Q: What does DFT (r2SCAN) give for a neutral As-on-P antisite (site 1 of 2) in Ga6P2AsSb3 [Pm] (24-atom cell, from the pure elements) (remark: doubtful: it includes the strain energy of another functional's geometry)?
A: The formation energy E<sub>f</sub> is 0.02 eV.

Task: estimate the DFT (LDA) result for a neutral molybdenum self-interstitial (Mo<sub>i</sub>) in 2H-molybdenum diselenide (24-atom cell, Se-rich) (remark: doubtful: it includes the strain energy of another functional's geometry).
Answer: formation energy E<sub>f</sub> 4.93 eV

Task: estimate the DFT (PBEsol) result for a neutral titanium-site vacancy (V<sub>Ti</sub>) (site 1 of 2) in Ti<sub>3</sub>HfO<sub>8</sub> [Cmmm, no. 65] (24-atom cell, from the pure elements).
Answer: formation energy E<sub>f</sub> 15.35 eV

Task: estimate the DFT (r2SCAN) result for a neutral magnesium-on-palladium antisite defect (Mg<sub>Pd</sub>) in CsCl-type PdMg (32-atom cell, Mg-rich).
Answer: formation energy E<sub>f</sub> 0.00 eV

Task: estimate the DFT (r2SCAN) result for a neutral mercury-site vacancy (V<sub>Hg</sub>) in HgSe (mercury selenide) [I-4m2, no. 119] (under -0.75% of biaxial strain in the (001) plane, 32-atom cell, Se-rich) (remark: doubtful: it includes the strain energy of another functional's geometry).
Answer: formation energy E<sub>f</sub> 1.28 eV

Task: estimate the PBE+D4 result for a neutral oxygen self-interstitial (O<sub>i</sub>) in Te<sub>6</sub>O<sub>11</sub>Br<sub>2</sub> [Cmcm, no. 63] (38-atom cell, from the pure elements) (remark: doubtful: it includes the strain energy of another functional's geometry).
Answer: formation energy E<sub>f</sub> 1.99 eV

Task: estimate the r²SCAN+D4 result for a neutral O interstitial in CaSb2 [Cmcm] (30-atom cell, Ca-rich) (remark: doubtful: it includes the strain energy of another functional's geometry).
Answer: formation energy E<sub>f</sub> -2.85 eV

Task: estimate the PW91 result for a neutral scandium-site vacancy (V<sub>Sc</sub>) in TiScN<sub>2</sub> [R-3m, no. 166] (28-atom cell, from the pure elements) (remark: doubtful: it includes the strain energy of another functional's geometry).
Answer: formation energy E<sub>f</sub> 4.23 eV